First-principles data

Hf3PdNiSi3 (Amm2), neutral Si-on-Pd antisite, 48-atom cell, from the pure elements / HSE (remark: doubtful: it includes the strain energy of another functional's geometry) / defect formation enthalpy ΔHf 1.6 eV
CaCu4Zn4 (I4/m, no. 87), (101) facet, 11.4 Å thick film / r²SCAN / surface formation energy 1.3 J m⁻²
Ti2WSi2 (P4/mbm) / r²SCAN+SOC / ΔEf -0.7 eV atom⁻¹
Cu2La2Mg (P4/mbm, no. 127), (101) facet, 3.5 Å thick film / HSE / electron work function 2.9 eV